At the r²SCAN+rVV10 level, an F atom (bonded to Si of the surface; one of 2 alike) of reacted WF6 (split into F4W (on N) and 2 × F (on Si)) on bare β-Si3N4(10-10) (coverage 0.76 per nm²) (remark: other products may be lower) shows a length of the F-Si bond to the substrate of 1.58 Å and a height h above the top non-H atom of the adsorbate-free slab of 2.0 Å. According to HSE06 at r²SCAN's lattice, a fluorine-on-oxygen substitution neighboring a phosphorus-on-silicon substitution in sinoite (disilicon dinitride oxide) (defect charge 0, C1 point symmetry) has a fluorine–silicon bond distance in the defect center of 1.582 Å.